low-temperature orthorhombic La₂NiO₄
functional: PBEsol+DMFT
largest persistent d-electron local moment in the paramagnet: 1.801 μB
largest instantaneous d-electron local moment: 1.863 μB